Calculated properties

Pb3SnGe2P6 (space group P31m) by PBE+D3(BJ) (remark: doubtful: the gap is so narrow that the bands may be inverted) → electron band mass 0.31 mₑ
HfSnSi$_2$O$_8$ (space group No. 2) by GGA-PBE → electron band mass 0.37 mₑ